Simulation summary

r2SCAN on HSE06 geometries gives silicon-site scandium next to carbon-site chlorine (Sc_Si–Cl_C) in 4H-SiC (4H polytype, charge -1, spin 1/2, on the hexagonal site of C and the quasi-cubic site of Si, about C1 symmetry, nucleus: C with 4 Si at 1.88 to 1.89 Å, 4.38 Å from the atom with the most spin) a site spin magnetisation (Voronoi-cell integration) of 0.015 electrons.